| crystal | space group | case | functional | remark | result |
|---|---|---|---|---|---|
| gallium nitride | - | Be–Li complex (Be_i–Li_Ga), charge +1, spin 1/2, about Cs symmetry, nucleus: N with 4 Ga at 1.94 to 1.95 Å, 2.97 Å from the atom with the most spin, mean of 2 alike | r2SCAN on HSE06 geometries | - | ¹⁴N quadrupole coupling constant e²qQ/h 0.30 MHz; net unpaired spin inside the atomic Voronoi polyhedron 0.057 electrons |
| In-Ga-O in the amorphous phase (In:Ga at. ratio 1:2) | - | Ga atom (bonded to 4 O; 2.94 Å from the defect) at interstitial H (charge -1; as H on metal; nearest metals In at 1.8 Å, In at 2.0 Å, Ga at 2.7 Å, Ga at 2.9 Å and Ga at 3.0 Å) | LAK on r2SCAN geometries | such values missed their lab check; a learned potential made the glass; usually not the lowest form at this charge | ⁷¹Ga quadrupolar coupling constant C_Q 15.8 MHz |
| Al7BN8 | Cm, monoclinic | Sc atom occupying a B lattice site, chemically ordered alloy | r2SCAN with HSE06 band edges | a further charge may be stable | only stable charge state q 0.00 e |
| surface reaction CoH(PF3)4* → Co(PF3)4* + H* on silicon-terminated CoSi2(111) precovered with 2.7 N(CH3)2/nm² | - | simulation cell of 1.49 nm² in the surface plane | harmonic transition-state theory on rev-vdW-DF2 | this method missed its lab check on clean surfaces' barriers; may be too fast, as any rise to the separated fragments isn't counted | 200 °C forward rate constant, log10(k/s⁻¹) 12.7; 300 °C forward rate constant, log10(k/s⁻¹) 12.8; 400 °C forward rate constant, log10(k/s⁻¹) 12.9; log₁₀ of the reaction probability per gas-surface collision at 300 °C, without blocking by the layer 0.0 |
| zinc-blende GaSb | F-43m | vacancy of Ga, in its lowest form at each charge | r²SCAN | not checked against measurements | triple acceptor level (2-/3-) above Ev 0.30 eV; shift per unit pressure of the (-2/-3) defect level measured from the valence band edge, ET − EV 10 meV/GPa; pressure coefficient of EC − ε(-2/-3) 131 meV/GPa |
| gaseous IrCp(CO)(SMe2) | - | name: carbonyl(cyclopentadienyl)(dimethyl sulfide)iridium | G0W0@ωB97X-D3(BJ)//ωB97X-D3(BJ) | not checked against measurements | ionisation energy of occupied level 19, counted from the highest, degenerate levels grouped 15.8 eV; ionisation energy of occupied level 20, counted from the highest, degenerate levels grouped 17.5 eV; ionisation energy of occupied level 21, counted from the highest, degenerate levels grouped 17.9 eV; ionisation energy of occupied level 22, counted from the highest, degenerate levels grouped 17.9 eV; ionisation energy of occupied level 23, counted from the highest, degenerate levels grouped 18.0 eV; ionisation energy of occupied level 24, counted from the highest, degenerate levels grouped 20.2 eV |
| H-covered (000-1) surface of GaN | - | neutral Be atom on Ga's site, 3/4 ML H, 1.05 nm² supercell | RPBE//r2SCAN+rVV10 | r2SCAN+rVV10 missed its lab check; may include the trapping of the dopant's carrier; the polar slab has an unscreened field | subsurface segregation energy from layer 6 to layer 2, negative if favored -0.63 eV; segregation energy from the sixth to the fourth atomic layer, negative if favourable 0.00 eV |
| gaseous WCl5(OtBu) | - | name: (tert-butoxo)pentachlorotungsten | ωB97M-V//ωB97X-D3(BJ) | not checked against measurements; far from the other functionals | EA_vert 3.68 eV; AEA 3.94 eV; negative-ion vertical detachment energy 4.12 eV |
| hydroxylated (-111) face of monoclinic-phase HfO2 bearing 2.3 terminal and 2.3 bridging OH groups per square nanometer | - | surface Hf atom (bonded to 7 O, and to N of the adsorbate; 1.9 Å below the adsorbate-free surface's top heavy atom) beside reacted W(NtBu)2(NMe2)2 (turned into C12H31N4OW (with OH from the slab, on Hf and O)), coverage = 0.57/nm2 | r2SCAN+rVV10 | other products may be lower | minimum bond distance r_min(Hf–O) 2.02 Å; max. Hf-O bond distance 2.77 Å; bond length between surface Hf and adsorbate N 2.43 Å |
| bromine-modified α-Al2O3(1-102) (6.6 O/nm² of the bare surface replaced, each by 2 Br) | - | reaction O(surface) + 2 HBr(g) → 2 Br(surface) + H2O(g), lateral cell area of 1.22 nm² | RPBE//r2SCAN+rVV10 | not checked against measurements; a rebuilt layer, which a real surface needn't reach | ΔEr averaged over coverage from 0 to this value -0.31 eV; mean differential reaction energy over the coverage step from 4.1 per nm² to this coverage 0.05 eV |
| Si(100)-(2×1):H with one H bonded to each Si of every dimer | - | band of the Si-H stretch of SiH bonded to three Si (one mode per cell) at the reacting site before the step Si-H* + B2H6 → Si-B2H5* + H2, lateral cell size 1.2 nm² | GGA-PBEsol | not checked against measurements; rough, from few k-points | in-plane infrared intensity Ix + Iy per cell 19 km/mol |
| amorphous multicomponent oxide with In, Ga and Zn cations in a mole ratio of 1:1:4 | - | Zn atom (neighbours O at 1.90, 1.95, 2.04 and 2.09 Å; nearest metal Zn at 2.98 Å), non-defective cell, melt-quench realization 6 | r2SCAN ΔSCF | not checked against measurements; a learned potential made the glass | core-electron binding energy shift ΔCEBE of Zn 2p from the Zn mean in the defect-free film 0.11 eV |
| amorphous In-Zn oxide (In:Zn = 5:1) | - | In atom (bonded to 5 O; 2.81 Å from the defect) at an O vacancy with one H 3.7 Å away (charge -1; as H on metal; the missing O was bonded to 3 In; the metals nearest to the vacant site are In at 1.9 Å, In at 2.0 Å, In at 2.4 Å, In at 2.7 Å and Zn at 4.0 Å) | r²SCAN | not checked against measurements; a learned potential made the glass; the structure isn't a minimum in HSE06; it may ionize in a larger cell; metals trap two of the electrons, and in HSE06 such forms are almost never as stable as charge +1; without the cell's charged background, about 0.2 eV higher per unit of positive charge; with the core hole its sign may differ | initial-state ΔBE(In 1s) vs. the In mean in the defect-free film -0.02 eV; ΔEB(In 1s, initial state) with respect to the same site in the defect-free cell -0.04 eV |
| the reaction MoHCp(CO)3* → MoHCp(CO)2* + CO* on Mo(110) precovered with 1.7 (Cp) per nm² | - | 1.75 nm² cell | RPBE//rev-vdW-DF2 | an earlier saddle may be higher | apparent activation barrier, referenced to the gas-phase reactant -2.65 eV |
| bare ruthenium (0001) substrate | - | band of the symmetric C-H stretch of CH3 bonded to N (4 modes per cell) at the reacting site after the step Ti(NMe2)4 → Ti(NMe2)3* + NMe2*, lateral cell size 1.0 nm² | GGA-PBEsol | not checked against measurements; the product may have lower forms | out-of-plane IR intensity per cell 83 km/mol |
| aqueous reaction Si(NHSiH3)(NH2)2-NH2 + HF + H3PO4 (Si–N cleavage, silicon nitride cluster model) | - | associative reaction path, 1 M etchant as a preformed complex, 3 added explicit waters | r2SCAN-D4/SMD//B3LYP-D4 | this method missed its lab check; in ωB97M-V/SMD it lies below a neighboring minimum, so is no barrier from that side | G(TS3, H transfer) − G(isolated reactants) at 25 °C -97.8 kJ mol⁻¹ |